Task: estimate the HSE06 with spin–orbit coupling result for electrons in Bi3InS6 (Cmc21).
Answer: highest power factor over relaxation time (300 K) 7.1 ×10¹⁰ W/(m K² s), highest power factor over relaxation time (600 K) 15 ×10¹⁰ W/(m K² s) and highest power factor over relaxation time (900 K) 21 ×10¹⁰ W/(m K² s)

Q: What does r²SCAN with spin–orbit coupling give for negative charge carriers (e⁻) in CaCN$_{2}$ (R-3m, rhombohedral)?
A: The highest power factor over relaxation time (with a coefficient of at least 100 microvolt per K, 300 K) is 3.4 ×10¹⁰ W/(m K² s) and the highest power factor over relaxation time (with a coefficient of at least 100 microvolt per K, 600 K) is 10 ×10¹⁰ W/(m K² s).

Q: What does r²SCAN with spin–orbit coupling give for negative charge carriers (e⁻) in Th$_{2}$N$_{2}$Te (I4/mmm, tetragonal)?
A: The highest power factor over relaxation time (300 K) is 19 ×10¹⁰ W/(m K² s), the highest power factor over relaxation time (600 K) is 41 ×10¹⁰ W/(m K² s) and the highest power factor over relaxation time (900 K) is 58 ×10¹⁰ W/(m K² s).

Task: estimate the HSE06 with spin–orbit coupling result for p-type conduction in Sn$_{2}$Se$_{3}$S (P-1, triclinic).
Answer: highest power factor over relaxation time (300 K) 34 ×10¹⁰ W/(m K² s), highest power factor over relaxation time (600 K) 50 ×10¹⁰ W/(m K² s) and highest power factor over relaxation time (900 K) 58 ×10¹⁰ W/(m K² s)